crystal, symmetry, case, theory, remark, result
bare α-Al2O3 (1-102) substrate, -, "C atom (bonded to H and 2 C; one of 5 alike) of intact adsorbed aniline, areal coverage of 0.82 per square nanometer", r2SCAN+rVV10, -, bond length C-H 1.09 Å; shortest bond length C-C 1.39 Å; longest bond length C-C 1.40 Å; height above the adsorbate-free surface's top heavy atom 2.1 Å
ligand-exchange pathway from Ta(CH3)3Cl2 + GeH4 to TaH(CH3)3Cl + GeH3Cl in the gas phase, -, -, ωB97X-D3(BJ), -, Ta-Cl distance (reacting bond in the first reactant) 2.33 Å; Ta-Cl Mayer bond order (reacting bond in the first reactant) 1.11; Hirshfeld charge on the Ta in the first reactant 0.68 e; Ge-H distance (reacting bond in the second reactant) 1.53 Å; Ge-H Mayer bond order (reacting bond in the second reactant) 0.96; Hirshfeld charge on the Ge in the second reactant 0.24 e
OsAl, Pm-3m, "vacancy-assisted Zr migration, begun from Zr on an Os site and an Os vacancy, lowest pair configuration with Zr relocated to an Al site", optB86b-vdW on r2SCAN geometries, the same calculation in r2SCAN missed its lab check; an upper bound, activation energy of diffusion at a fixed vacancy concentration 2.74 eV
amorphous Ga-Zn oxide (Ga:Zn = 1:2), -, "O atom (bonded to 3 Zn; 3.05 Å from the defect) at an O vacancy holding two H (charge +2; as one H on metal and a hydroxyl; the missing O was bonded to 1 Ga and 3 Zn; nearest metals Zn at 1.7 Å, Zn at 2.0 Å, Zn at 2.9 Å, Ga at 3.0 Å and Zn at 3.1 Å)", LAK on r2SCAN geometries, "such values missed their lab check; a learned potential made the glass; includes a lasting rearrangement of the glass; the sign means little, as η is near 1", quadrupole coupling C_Q of ¹⁷O -3.80 MHz
adsorbate-free MgO(100), -, "ordered monolayer of the amine C18H39N (R-NH2 → RNH2*, R = octadecyl), packing density 3.79 molecules/nm², 1 per supercell", optB88-vdW on rev-vdW-DF2 geometries, not checked against measurements, "reaction energy per molecule (from the uncoated surface and the gas, negative if favourable) -2.77 eV"
Rh(acac)(cod) adsorbed on Rh(211) precovered with 5.6 Al per nm², -, "1.78 nm² cell, acac: acetylacetonate, cod: 1,5-cyclooctadiene", optB88-vdW//rev-vdW-DF2, the same calculation in rev-vdW-DF2 missed its lab check on clean surfaces; it may split as it lands; the clean surface was searched harder than the layer, change in adsorption energy from the clean surface (positive if weaker) 0.05 eV
amorphous Ga-Zn oxide (Ga:Zn = 5:1), -, "O atom (bonded to 3 Ga; 2.96 Å from the defect) at an O vacancy holding one H (charge -1; as H on metal; the missing O was bonded to 3 Ga; nearest metals Ga at 1.8 Å, Ga at 1.8 Å, Ga at 1.9 Å, Zn at 3.6 Å and Ga at 3.6 Å)", LAK on r2SCAN geometries, such values missed their lab check; a learned potential made the glass; metals trap two of the electrons, quadrupole coupling C_Q of ¹⁷O 4.97 MHz
HfO2, Pca21, "Al on Hf's site next to Si on Hf's site, in its lowest form at each charge", r²SCAN, not checked against measurements, "lowest principal value of the elastic dipole (positive if it expands the crystal) (charge -3, Fermi level at the valence band top) 2.5 eV; middle principal value of the elastic dipole (positive if it expands the crystal) (charge -3, Fermi level at the valence band top) 14.0 eV; highest principal value of the elastic dipole (positive if it expands the crystal) (charge -3, Fermi level at the valence band top) 24.1 eV"
4-layer GaS with AbbA BccB CbbC BaaB stacking, -, "stacking order: bottom → top, anions: uppercase", optB86b-vdW, not checked against measurements; this method probably binds layers somewhat too strongly, interlayer binding energy (per interface) 19.22 meV/Å²
hexagonal 2H-MoS2 (P63/mmc) with Mo sites 2% occupied by Ti (3.7×10²⁰ dopants/cm³), -, "bulk layered structure, periodically repeated neutral impurities, r2SCAN+rVV10 lattice of the pure host, spin-orbit coupling not included", TASK on r2SCAN+rVV10 geometries, "not checked against measurements; the band edge that is followed isn't the host's outermost in this method; its carriers just fill a band of the ordered array, and might be free in a random alloy", theoretical change in the band gap on doping (between the host-like band edges) -0.087 eV
aluminium nitride (AlN), -, "Na substitutional on Al, charge +1, spin 3/2, about C3v symmetry, nucleus: Al with 4 N at 1.87 to 1.91 Å, 1.91 Å from the atom with the most spin, mean of 3 alike", r2SCAN on HSE06 geometries, the isotropic part lacks core polarization, isotropic ²⁷Al hyperfine coupling a -7.81 MHz; axial ²⁷Al hyperfine coupling b (A∥ = a + 2b) 0.32 MHz
BAs (F-43m) with Se on 1.56% of the As sites (5.7×10²⁰ cm⁻³), -, "periodic array of neutral dopants, at the undoped r2SCAN lattice, no spin-orbit coupling", HSE06 on r2SCAN geometries, this method missed its lab check, theoretical change in the band gap (undoped host with as many electrons in jellium) -0.019 eV; optical effective mass (undoped host with as many electrons in jellium) 0.323 m_e; unscreened plasma energy (undoped host with as many electrons in jellium) 1.56 eV
"solid In2(C5H9O2)2(C4H9)4 (C5H9O2 has SMILES [O-]CC1CCCO1, C4H9 has SMILES [CH2-]C(C)C)", -, "molecular crystal, space group P-1, 1 formula unit per primitive cell, hypothetical packing copied from the Al analogue", r2SCAN+rVV10//rev-vdW-DF2, the same calculation in rev-vdW-DF2 missed its lab check on differences between like compounds; melting and decomposition are ignored, log10 of the vapor pressure in Pa (25 °C) -9.6; log10 of the vapor pressure in Pa (150 °C) -0.7; log10 of the vapor pressure in Pa (200 °C) 1.5; log10 of the vapor pressure in Pa (250 °C) 3.3; sublimation temperature at a vapor pressure of 1 Torr 490 K
gallium mononitride (GaN), -, "complex of a Sc substitutional on Ga and a F interstitial defect, charge 0, spin 1/2, about Cs symmetry, nucleus: N with 4 Ga at 1.93 to 1.96 Å, 2.77 Å from the atom with the most spin", DD-PBE0 on HSE06 geometries, this charge is never the stable one, isotropic ¹⁴N hyperfine coupling a 12.8 MHz; axial ¹⁴N hyperfine coupling b (A∥ = a + 2b) 4.16 MHz; quadrupole coupling eQVzz/h of ¹⁴N 0.22 MHz; net spin on the atom (in its Voronoi cell) 0.076 electrons
interstitial H near the interface of HfO2 on Ga-terminated GaAs(001), -, "2.5 Å into the GaAs from interface 2, the lower cation-terminated (001) face of GaAs against HfO2, bonded to 1 As at charge +1, bonded to 1 Ga at charge -1, Fermi level at the VBM of GaAs, against H2 molecules", HSE, one site in one model; not checked against measurements, formation energy (charge +1) 0.42 eV; formation energy (charge 0) 1.63 eV
beta-trisilicon tetranitride, -, "vanadium substitutional on Si, charge state +1", GGA-PBEsol, -, distance from V to N (the 2 nearest N) 1.80 Å; stretching force constant between V and N (the 2 nearest N) 20.2 eV/Å²; distance from V to N (the 3rd to 4th nearest N) 1.81 Å; stretching force constant between V and N (the 3rd to 4th nearest N) 18.6 eV/Å²